AlSrSi (P-6m2, #187), r2SCAN structure | DFT-PBEsol | mean Fermi velocity: 6.07 ×10⁵ m/s
monoclinic gallium oxide, vacancy–Ge defect pair (Va(Ga)–Ge(Ga)), in its lowest form at each charge | DFT (r2SCAN) (remark: not checked against measurements) | lowest principal value of the elastic dipole (positive if it expands the crystal) (charge -2, Fermi level at the valence band top): -13.2 eV | middle principal value of the elastic dipole (positive if it expands the crystal) (charge -2, Fermi level at the valence band top): 3.4 eV | highest principal value of the elastic dipole (positive if it expands the crystal) (charge -2, Fermi level at the valence band top): 7.2 eV
SiOCH, modeled as methylated amorphous SiO2 with 2.8 Si-CH3 and 1.4 OH per nm², H2 adsorbed on a full inhibitor layer of butyl(dimethylamino)dimethylsilane (bound by SiMe2(nBu)(NMe2) + H* → SiC6H15* + C2H7N; 0.7 per nm²), 1.45 nm² cell | rev-vdW-DF2//r2SCAN+rVV10 (remark: r2SCAN+rVV10 missed its lab check on layers' densities and losses; one patch of a glass that a learned potential made; the slab may have a lower form) | molecular adsorption energy (negative if bound): -0.04 eV
the gas-phase dissociation IrBr4 → IrBr3 + Br | PBE0-D3(BJ)//ωB97X-D3(BJ) (remark: not checked against measurements; a ground state's spin is unsure) | bond dissociation energy at 0 K: 1.93 eV
amorphous oxide of In and Ga in the atomic ratio 1:1, O atom (of a hydroxyl; neighbours Ga at 1.90 Å (which has 4 O), In at 2.28 Å (6 O), In at 2.56 Å (7 O); H at 0.979 Å; 0.98 Å from the defect) at interstitial H (charge +1; as a hydroxyl; nearest metals Ga at 2.4 Å, In at 2.7 Å, Ga at 3.0 Å, Ga at 3.0 Å and In at 3.1 Å), 1 eV broadening, energy scale calibrated to ZnO's measured peak | LAK with a full core hole on r2SCAN geometries (remark: not checked against measurements; a learned potential made the glass) | peak cross-section of the O K-edge absorption (1st of 3 peaks): 1.29 Mb | peak cross-section of the O K-edge absorption (2nd of 3 peaks): 1.01 Mb | peak cross-section of the O K-edge absorption (3rd of 3 peaks): 0.66 Mb
I adsorbed on clean Ir(111), coverage 1.3 nm⁻², reaction HI(g) → I(surface) + 1/2 H2(g), 0.76 nm² cell | r2SCAN+rVV10 (remark: this method missed its lab check) | mean reaction energy (from zero up to this coverage): -2.24 eV
cyclo[C(CH2CH3)(SiCl3)CHCHCHCH] adsorbed on the mixed Ru/Si-terminated (110) surface of CsCl-type RuSi | r2SCAN+rVV10//rev-vdW-DF2 (remark: the same calculation in rev-vdW-DF2 missed its lab check) | adsorption energy (negative if bound): -1.08 eV | formation energy (against CH4(g), SiH4(g), HCl(g) and H2(g)): 4.39 eV
NaCl-type indium monotelluride, r2SCAN structure | LAK (remark: without dispersion, so weakly bound layers or chains may lie too far apart) | ballistic conductance per area (across the (001) plane): 0.552 ×10¹⁵ S/m² | ballistic conductance per area (across the (110) plane): 0.619 ×10¹⁵ S/m² | ballistic conductance per area (across the (111) plane): 0.639 ×10¹⁵ S/m²
O-vacancy defect near the interface of an amorphous Al2O3 film on amorphous In3GaZn2O8, 4.2 Å into the amorphous Al2O3 from interface 2, at a site bonded to 3 Al, Fermi level at the VBM of amorphous In3GaZn2O8, against O2 molecules | DFT (r2SCAN) (remark: one site in one model; not checked against measurements) | formation energy (charge +1): 3.93 eV | formation energy (charge 0): 6.45 eV
amorphous oxide of Ga and Zn in the atomic ratio 2:1, Ga atom (bonded to 4 O; 3.65 Å from the defect) at an O vacancy holding one H (charge +1; as H on metal; the missing O was bonded to 2 Ga and 2 Zn; nearest metals Ga at 1.8 Å, Zn at 2.1 Å, Ga at 2.4 Å, Zn at 2.6 Å and Ga at 3.4 Å) | HSE06 on r2SCAN geometries (remark: such values missed their lab check; a learned potential made the glass) | quadrupole coupling C_Q of ⁷¹Ga: 18.1 MHz
amorphous In-Ga-Zn-O (In:Ga:Zn = 3:2:1), O vacancy (charge +1; the missing O was bonded to 2 In and 2 Ga; nearest metals Ga at 1.8 Å, Ga at 1.9 Å, In at 2.2 Å, In at 2.4 Å and Ga at 3.5 Å) | hybrid DFT (HSE06) (remark: not checked against measurements; a learned potential made the glass) | energy relative to the mean of the two neighbouring charge states (positive if this form is never stable): 0.87 eV
diamond-cubic Ge (Fd-3m), interstitial S, in the lowest form on its migration path | hybrid DFT (HSE06) (remark: the same calculation in r2SCAN missed its lab check) | lowest principal value of the elastic dipole (positive if it expands the crystal) (charge 0): 3.7 eV | middle principal value of the elastic dipole (positive if it expands the crystal) (charge 0): 5.5 eV | highest principal value of the elastic dipole (positive if it expands the crystal) (charge 0): 22.8 eV